Simulation summary

GFN1-xTB (tight binding) gives GaInAlP3 in Pm, monoclinic (1/1 superlattice) a bulk modulus of 71 GPa.

MACE-MPA-0 (machine-learned potential) gives Re2NbTa in C2/m, monoclinic a bulk modulus of 319 GPa.

MACE-MPA-0 (machine-learned potential) predicts that InScB2O6 in R-3, rhombohedral (1/1 superlattice) has a bulk modulus of 150 GPa.

PET-OMat-S (machine-learned potential) gives PdAgCo2 in P-6m2, hexagonal (1/1 superlattice) a bulk modulus of 143 GPa.

MACE-MPA-0 (machine-learned potential) gives Pt4GeSi3 in Pm a bulk modulus of 182 GPa.

PET-MAD-S 1.6 (machine-learned potential) gives α-tungsten silicide a bulk modulus of 204 GPa. Measurements on it find a bulk modulus of 222 GPa.

LDA predicts that AlGaScInO6 in R3, rhombohedral (1/1 superlattice) has a bulk modulus of 216 GPa.

MACE-MPA-0 (machine-learned potential) predicts that Ti4GaSn in P-3m1 (2 + 2 superlattice) has a bulk modulus of 134 GPa.

MACE-MPA-0 (machine-learned potential) gives YScAlInN4 in Cm (1 + 1 superlattice) a bulk modulus of 153 GPa.

PET-OMat-S (machine-learned potential) predicts that Zr2NiPtGe2 in P-4m2 (1 + 1 superlattice) has a bulk modulus of 140 GPa.

LDA predicts that TiZrSe2S2 in P-3m1, trigonal (2/2 superlattice) has a bulk modulus of 43 GPa.

PET-OMat-S (machine-learned potential) gives Cd3SSeTe in Cm a bulk modulus of 43 GPa.

PET-MAD-S 1.6+D3(BJ) (machine-learned potential) gives PtPdTi2GeSi in Pmm2, orthorhombic (1/1 superlattice) a bulk modulus of 155 GPa.

EAM (force field) gives MoTaZr in Cmmm, orthorhombic (1/1 superlattice) a bulk modulus of 182 GPa.

PET-OMat-S (machine-learned potential) predicts that Pd4SiGe3 in Pm, monoclinic has a bulk modulus of 126 GPa.

PBEsol gives thorium nitride bromide in P4/nmm, tetragonal (remark: doubtful: it relaxed to a cell whose proportions differ from the given one's by over 8%) a bulk modulus of 59 GPa.